Calculated properties

Q: What does PBEsol, quasi-harmonic to first order give for Al2Ni6B in Fm-3m?
A: The mean linear thermal expansivity at 300 K calculated with the PBEsol functional is 9.9 ×10⁻⁶ K⁻¹, the linear thermal expansivity α averaged from 300 K to 1000 K using the PBEsol functional is 11.0 ×10⁻⁶ K⁻¹, the thermodynamic Gruneisen parameter γ_th from PBEsol at T = 300 K is 1.77 and the thermal pressure coefficient αK_T at 300 K (PBEsol) is 5.96 MPa/K.

Task: estimate the PBEsol, quasi-harmonic to first order result for Cu2SiS3 in P21/c.
Answer: mean linear thermal expansivity at 300 K calculated with the PBEsol functional 9.9 ×10⁻⁶ K⁻¹, linear thermal expansivity α averaged from 300 K to 1000 K using the PBEsol functional 10.9 ×10⁻⁶ K⁻¹, thermodynamic Gruneisen parameter γ_th from PBEsol at T = 300 K 0.93, thermal pressure coefficient αK_T at 300 K (PBEsol) 1.88 MPa/K, α_a at 300 K (PBEsol) 11.1 ×10⁻⁶ K⁻¹ and PBEsol linear thermal expansion coefficient along the b axis at 300 K 2.8 ×10⁻⁶ K⁻¹

Q: What does PBEsol, quasi-harmonic to first order give for Co5Mg2B4 in Fmmm?
A: The mean linear thermal expansivity at 300 K calculated with the PBEsol functional is 7.5 ×10⁻⁶ K⁻¹, the linear thermal expansivity α averaged from 300 K to 1000 K using the PBEsol functional is 8.9 ×10⁻⁶ K⁻¹, the thermodynamic Gruneisen parameter γ_th from PBEsol at T = 300 K is 1.21 and the thermal pressure coefficient αK_T at 300 K (PBEsol) is 3.93 MPa/K.

Experimentally, GaAs (F-43m) has a linear thermal expansion coefficient of 6.05 10⁻⁶/K (300 K, smoothed curve through literature data) and a Grüneisen parameter of 0.75 (high-temperature value, thermal expansion).
Q: What does PBEsol, quasi-harmonic to first order give for zinc-blende GaAs in F-43m?
A: The mean linear thermal expansivity at 300 K calculated with the PBEsol functional is 6.3 ×10⁻⁶ K⁻¹, the linear thermal expansivity α averaged from 300 K to 1000 K using the PBEsol functional is 6.8 ×10⁻⁶ K⁻¹, the thermodynamic Gruneisen parameter γ_th from PBEsol at T = 300 K is 0.76 and the thermal pressure coefficient αK_T at 300 K (PBEsol) is 1.29 MPa/K.

Q: What does PBEsol, quasi-harmonic to first order give for Zn2SrO3 in Cmc21?
A: The mean linear thermal expansivity at 300 K calculated with the PBEsol functional is 5.5 ×10⁻⁶ K⁻¹, the linear thermal expansivity α averaged from 300 K to 1000 K using the PBEsol functional is 6.9 ×10⁻⁶ K⁻¹, the thermodynamic Gruneisen parameter γ_th from PBEsol at T = 300 K is 0.73, the thermal pressure coefficient αK_T at 300 K (PBEsol) is 1.79 MPa/K, the α_a at 300 K (PBEsol) is 3 ×10⁻⁶ K⁻¹ and the PBEsol linear thermal expansion coefficient along the b axis at 300 K is -3.9 ×10⁻⁶ K⁻¹.

Q: What does PBEsol, quasi-harmonic to first order give for zincblende MgTe?
A: The mean linear thermal expansivity at 300 K calculated with the PBEsol functional is 4.4 ×10⁻⁶ K⁻¹, the linear thermal expansivity α averaged from 300 K to 1000 K using the PBEsol functional is 5.1 ×10⁻⁶ K⁻¹, the thermodynamic Gruneisen parameter γ_th from PBEsol at T = 300 K is 0.41 and the thermal pressure coefficient αK_T at 300 K (PBEsol) is 0.47 MPa/K.

Q: What does PBEsol, quasi-harmonic to first order give for CoLu2Ge2 in C2/m?
A: The mean linear thermal expansivity at 300 K calculated with the PBEsol functional is 10.4 ×10⁻⁶ K⁻¹, the linear thermal expansivity α averaged from 300 K to 1000 K using the PBEsol functional is 10.9 ×10⁻⁶ K⁻¹, the thermodynamic Gruneisen parameter γ_th from PBEsol at T = 300 K is 1.52 and the thermal pressure coefficient αK_T at 300 K (PBEsol) is 3.40 MPa/K.

Q: What does PBEsol, quasi-harmonic to first order give for NpPd7 in Fm-3m?
A: The mean linear thermal expansivity at 300 K calculated with the PBEsol functional is 12.03 ×10⁻⁶ K⁻¹, the linear thermal expansivity α averaged from 300 K to 1000 K using the PBEsol functional is 12.6 ×10⁻⁶ K⁻¹, the thermodynamic Gruneisen parameter γ_th from PBEsol at T = 300 K is 2.44 and the thermal pressure coefficient αK_T at 300 K (PBEsol) is 6.56 MPa/K.

Q: What does PBEsol, quasi-harmonic to first order give for Mn3Ni2O8 in C2/m?
A: The mean linear thermal expansivity at 300 K calculated with the PBEsol functional is 7.3 ×10⁻⁶ K⁻¹, the linear thermal expansivity α averaged from 300 K to 1000 K using the PBEsol functional is 9.1 ×10⁻⁶ K⁻¹, the thermodynamic Gruneisen parameter γ_th from PBEsol at T = 300 K is 1.00 and the thermal pressure coefficient αK_T at 300 K (PBEsol) is 3.17 MPa/K.

Q: What does PBEsol, quasi-harmonic to first order give for A15 IrMo3?
A: The mean linear thermal expansivity at 300 K calculated with the PBEsol functional is 8.0 ×10⁻⁶ K⁻¹, the linear thermal expansivity α averaged from 300 K to 1000 K using the PBEsol functional is 8.4 ×10⁻⁶ K⁻¹, the thermodynamic Gruneisen parameter γ_th from PBEsol at T = 300 K is 2.68 and the thermal pressure coefficient αK_T at 300 K (PBEsol) is 7.20 MPa/K.

Task: estimate the PBEsol, quasi-harmonic to first order result for Ag2SiS3 in P21/c.
Answer: mean linear thermal expansivity at 300 K calculated with the PBEsol functional 17.5 ×10⁻⁶ K⁻¹, thermodynamic Gruneisen parameter γ_th from PBEsol at T = 300 K 1.29, thermal pressure coefficient αK_T at 300 K (PBEsol) 2.30 MPa/K, α_a at 300 K (PBEsol) 38.2 ×10⁻⁶ K⁻¹, PBEsol linear thermal expansion coefficient along the b axis at 300 K 21.4 ×10⁻⁶ K⁻¹ and CTE ∥ c at 300 K (PBEsol) 12.0 ×10⁻⁶ K⁻¹

Q: What does PBEsol, quasi-harmonic to first order give for Sc5Si2Te2 in Cmce?
A: The mean linear thermal expansivity at 300 K calculated with the PBEsol functional is 11.8 ×10⁻⁶ K⁻¹, the linear thermal expansivity α averaged from 300 K to 1000 K using the PBEsol functional is 12.7 ×10⁻⁶ K⁻¹, the thermodynamic Gruneisen parameter γ_th from PBEsol at T = 300 K is 1.50 and the thermal pressure coefficient αK_T at 300 K (PBEsol) is 2.84 MPa/K.